Within r²SCAN, Sc2Ir in I4/mmm is found to have a formation energy from the elements of -0.76 eV per atom.